DFT results

Compound & Symmetry & Case & Functional & Remark & Result \\
\hline
gas-phase reaction NH2F → NHF + H & - & - & a collision-limit estimate on ωB97M(2)//PBE0-D3(BJ) & not checked against measurements & log10 of an upper bound on the high-pressure rate constant in s⁻¹ at 200 °C -24.9; log10 of an upper bound on the high-pressure rate constant in s⁻¹ at 300 °C -17.6; log10 of an upper bound on the high-pressure rate constant in s⁻¹ at 400 °C -12.5 \\
CpH(ads) → Cp(ads) + H(ads) on Ru(10$\bar{1}$5) & - & - & r2SCAN+rVV10//rev-vdW-DF2 & not checked against measurements & surface reaction energy ΔE, each adsorbate in its own cell -0.57 eV \\
Ru(Me-amd)2 adsorbed on Al-terminated RuAl(100) & - & Me-amd: N,N'-dimethylacetamidinate & rev-vdW-DF2 & - & nearest-neighbour Ru_ads–Al_surf distance 2.81 Å; nearest-neighbour N_ads–Al_surf distance 2.00 Å; Ru-N bond length of the adsorbed species 2.15 Å; longest intra-adsorbate C-N bond length 1.47 Å; Ru-C bond length of the adsorbed species 2.07 Å; d(C–C) in the adsorbate 1.50 Å \\
amorphous InGaZnO_x (In/Ga/Zn molar ratio 1/1/4) & - & O atom (bonded to 3 Ga at 1.82 to 1.87 Å), quenched, defect-free, sample ID 2 & HSE06 on r2SCAN geometries & such values missed their lab check; a learned potential made the glass & electric quadrupole coupling constant C_Q of the O-17 nucleus 5.61 MHz \\
Si-site C near the boundary between SiO$_{2}$ and polar-face 4H-SiC & - & site bound to 4 C in 4H-SiC, 3.8 Å from interface 2, where its (000$\bar{1}$) carbon face meets SiO$_{2}$ & TASK & one site in one model; shallow levels aren't counted & lowest-energy charge state throughout the 4H-SiC gap 0.00 e \\
gaseous HONO⁺ & - & doublet, cation of: nitrous acid & ωB97X-D3(BJ) & - & r(O–H) 0.990 Å; shortest N–O bond length 1.132 Å; longest N–O bond length 1.287 Å \\
C15 YRh$_{2}$ & - & r2SCAN-optimized geometry & HSE06 + Boltzmann transport with a constant mean free path & not checked against measurements & relative resistivity change in a transverse magnetic field (orbital effect, averaged over three axes, B times mean free path of 100 T nm) 2.5 %; relative resistivity change in a transverse magnetic field (orbital effect, averaged over three axes, B times mean free path of 1000 T nm) 61 %; orbital magnetoresistance with field parallel to current (average of three axes, B times mean free path = 100 T nm) 0.75 %; orbital magnetoresistance with field parallel to current (average of three axes, B times mean free path = 1000 T nm) 13 % \\
amorphous InGaZnO$_{4}$ (a-InGaZnO$_{4}$) & - & Ga atom (with a share of the trapped electrons; neighbours O at 1.90, 1.91, 1.92 and 2.32 Å; nearest metal Ga at 2.71 Å; 1.67 Å from the defect) at an O vacancy (charge 0; the missing O was bonded to 1 In, 2 Ga and 1 Zn; nearest metals Ga at 1.5 Å, Ga at 1.7 Å, Zn at 2.2 Å, In at 2.4 Å and Ga at 3.5 Å) & HSE06 on r2SCAN geometries & such values missed their lab check; a learned potential made the glass; the sign means little, as η is near 1 & ⁷¹Ga NMR quadrupolar coupling parameter C_Q 7.2 MHz; EFG asymmetry parameter η 0.89 \\
Mo(NH2)Cp2 adsorbed on Mo/N-terminated β-Mo2N(001) & - & - & r2SCAN+rVV10//rev-vdW-DF2 & the same calculation in rev-vdW-DF2 missed its lab check & formation energy ΔE$_{f}$ with respect to solid molybdenum and gaseous CH$_{4}$, NH$_{3}$ and H$_{2}$ 9.24 eV \\
Co(0001) (clean surface) & - & C atom (in C2H6N; bonded to 3 H and N; one of 2 alike) of the adsorbed product of the step SiMe3* → SiMe2* + Me* (earlier: SiMe3(NMe2) dissociates at its bond to NMe2), areal coverage of 1.19 per square nanometer & PBEsol ΔSCF on r2SCAN+rVV10 geometries & its lab check passed, but had no case like this; the product may have lower forms & C 1s binding energy (referenced to the Fermi level, calibrated to one measured line) 285.07 eV \\
W & Im$\bar{3}$m, cubic & He$_{\mathrm{i}}$ migration & r2SCAN+rVV10 + harmonic transition-state theory on rescaled r2SCAN geometries and vibrations & not checked against measurements; rough, as the barrier is comparable to kT; most of the impurity would be trapped at vacancies, so a measured diffusivity would be lower & log10 diffusivity (m²/s, T = 100 °C) -8.3; log10 diffusivity (m²/s, T = 400 °C) -7.8; log10 diffusivity (m²/s, T = 800 °C) -7.6; activation energy for diffusion from the Arrhenius slope at 400 °C 0.08 eV; base-10 logarithm of the Arrhenius prefactor for diffusion in m²/s at 400 °C -7.2 \\
layered hexagonal AlN, held flat, with Hf substituted on 6.25% of cation sites and 2.08% of cation sites left vacant for charge compensation & - & cell and ions relaxed to zero stress, single Al$_{44}$Hf$_{3}$N$_{48}$ SQS cell & HSE06 on r2SCAN+rVV10 geometries & not checked against measurements & E$_{VBM}$ − E$_{VBM}$(wurtzite), aligned at the anions -0.03 eV; ΔE$_{c}$ relative to wurtzite (anion-aligned) 0.26 eV \\
Si3Ge (P-4m2) with Te on 4.17% of the Si sites (1.5×10²¹ cm⁻³) & - & ordered alloy, periodic array of neutral dopants, site beside 2 Si and 2 Ge, at the undoped r2SCAN lattice, site symmetry mm2, no spin-orbit coupling & TASK on r2SCAN geometries & not checked against measurements & computed bandgap of the undoped material 0.756 eV \\
Cl-adsorbed Pd(110) (θ = 18.7 Cl/nm², initially adsorbate-free surface) & - & 0.86 nm² surface cell & r2SCAN+rVV10 & a rebuilt layer, which a real surface needn't reach; from a provisional projection; its electronic state is in doubt; r2SCAN+rVV10's magnetism here may be an artefact & average ICOHP of the intact Pd–Pd back bonds before surface modification, for a lifted surface Pd that binds 4 added Cl -1.00 eV; ICOHP averaged over the remaining back bonds to Pd after the modification step, for a lifted surface Pd bonded to 4 of the added Cl atoms -0.52 eV \\
amorphous In$_{2}$O$_{3}$ (a-In$_{2}$O$_{3}$) & - & O atom (bonded to 4 In; 2.68 Å from the defect) at an O vacancy holding one H (charge +1; as H on metal; the missing O was bonded to 4 In; nearest metals In at 1.9 Å, In at 2.2 Å, In at 2.3 Å, In at 2.5 Å and In at 3.7 Å) & r²SCAN & not checked against measurements; a learned potential made the glass; without the cell's charged background, about 0.2 eV higher per unit of positive charge; with the core hole its sign may differ & initial-state ΔBE(O 1s) vs. the O mean in the defect-free film 0.08 eV; defect-induced initial-state shift in the O 1s binding energy of the same atom 0.26 eV \\
reaction Me-amd* → CH3NC(CH3)NCH2* + H* on Al/Co-terminated CoAl(110) & - & Me-amd: N,N'-dimethylacetamidinate & r2SCAN+rVV10//rev-vdW-DF2 & the same calculation in rev-vdW-DF2 missed its lab check; the energy of spin polarization is rev-vdW-DF2's; the program warned about an electronic state; the slab's lower magnetic state isn't used & transition-state energy relative to the adsorbed reactant 0.33 eV \\